First-principles data

At the DFT (PBE) level, ordered Ge0.9Si0.1 (R3m, #160) (+3% biaxial strain in the (10-10) plane) shows an out-of-plane strain normal to (10-10) of -1.354 %.
According to DFT (PBE), ordered Si0.5Ge0.5 (R-3m, #166) (+3% biaxial strain in the (10-10) plane) has an out-of-plane strain normal to (10-10) of -1.339 %.
At the DFT (PBEsol) level, FeMnSSe (R3m, #160) (+1.2% biaxial strain in the (10-10) plane) shows an out-of-plane strain normal to (10-10) of -1.114 %.
According to DFT (PBE), CoNiSi4 (R-3m, #166) (+2% biaxial strain in the (10-10) plane) has an out-of-plane strain normal to (10-10) of -1.560 %.
At the DFT (PBEsol) level, Ta4MoC5 (R-3m, #166) (+1.5% biaxial strain in the (10-10) plane) shows an out-of-plane strain normal to (10-10) of -1.034 %.
At the DFT (PBEsol) level, Ti4C3 (R-3m, #166) (+3% biaxial strain in the (10-10) plane) shows an out-of-plane strain normal to (10-10) of -4.364 %.
At the DFT (PBE) level, PbSn (R-3m, #166) (-1.5% biaxial strain in the (10-10) plane) shows an out-of-plane strain normal to (10-10) of 3.267 %.
According to DFT (PBE), ordered In0.4Ga0.6P0.2Sb0.8 (R3m, #160) (-2% biaxial strain in the (10-10) plane) has an out-of-plane strain normal to (10-10) of 1.521 %.
At the DFT (PBE) level, norsethite BaMgC2O6 (R-3m, #166) (+0.75% biaxial strain in the (10-10) plane) shows an out-of-plane strain normal to (10-10) of -0.427 %.
According to DFT (PBE), ordered Sc0.5Ga0.5N (R-3m, #166) (+1% biaxial strain in the (10-10) plane) has an out-of-plane strain normal to (10-10) of -0.786 %.
According to DFT (PBE), ZnTiCO (R3m) (+0.5% biaxial strain in the (10-10) plane) has an out-of-plane strain normal to (10-10) of -0.504 %.
According to r2SCAN meta-GGA, ordered GaTe0.5S0.5 (R-3m, #166) (-0.5% biaxial strain in the (10-10) plane) has an out-of-plane strain normal to (10-10) of 0.505 %.
According to DFT (PBE), La2Au4AgPb (R-3m, #166) (-1% biaxial strain in the (10-10) plane) has an out-of-plane strain normal to (10-10) of 1.476 %.
According to DFT (PBE), Ga5P2As2Sb (R3m) (-1.6% biaxial strain in the (10-10) plane) has an out-of-plane strain normal to (10-10) of 1.036 %.
According to DFT (PBE), WTi4C5 (R-3m, #166) (+2% biaxial strain in the (10-10) plane) has an out-of-plane strain normal to (10-10) of -1.031 %.
At the DFT (PBE) level, ordered Cd0.5Mg0.5S0.5Te0.5 (R3m, #160) (+3% biaxial strain in the (10-10) plane) shows an out-of-plane strain normal to (10-10) of -2.679 %.
According to DFT (PBE), ordered SnS0.5Se0.5 (R-3m, #166) (-2% biaxial strain in the (10-10) plane) has an out-of-plane strain normal to (10-10) of 1.884 %.
At the DFT (PBEsol) level, BaZrPI (R3m) (-1.6% biaxial strain in the (10-10) plane) shows an out-of-plane strain normal to (10-10) of 1.693 %.
At the DFT (PBEsol) level, Mn3PtN (R-3m) (+1% biaxial strain in the (10-10) plane) shows an out-of-plane strain normal to (10-10) of -1.001 %.
According to DFT (PBEsol), ordered Sn0.25Ge0.75Te (R-3m, #166) (+0.8% biaxial strain in the (10-10) plane) has an out-of-plane strain normal to (10-10) of -0.542 %.
At the DFT (PBEsol) level, ordered CdSe0.25Te0.75 (R3m, #160) (+1% biaxial strain in the (10-10) plane) shows an out-of-plane strain normal to (10-10) of -1.022 %.
At the DFT (PBE) level, Co3NiSi8 (R-3m, #166) (+2% biaxial strain in the (10-10) plane) shows an out-of-plane strain normal to (10-10) of -1.739 %.
According to DFT (PBEsol), PtNiCu2 (R3m, #160) (+1% biaxial strain in the (10-10) plane) has an out-of-plane strain normal to (10-10) of -0.784 %.
At the DFT (PBE) level, LiMoN2 (R3m, #160) (+2% biaxial strain in the (10-10) plane) shows an out-of-plane strain normal to (10-10) of -0.840 %.